Calculated properties

distrontium germanide (Fm-3m); DFT-r2SCAN; net moment 0.00 μB per atom